First-principles data

- AlZr₃N₅ (space group P2₁/c, No. 14): r2SCAN+rVV10 ΔEf -1.8 eV/atom
- Ru2InSb5 (space group Cmc21): r2SCAN+rVV10 mean atomic volume 22 A^3/atom
- MnSi (space group P2₁/c, No. 14), (10-1) surface plane: r²SCAN work function 4.5 eV
- VAs (space group Cmcm, No. 63), double counting: fixed, kelvin: 300: PBEsol+DMFT at 300 K with a fixed double counting share of the density of states projected onto magnetic ions at the poorer gap edge in dynamical mean-field theory (0 if there is no gap or a wide band sets it) 0.00 %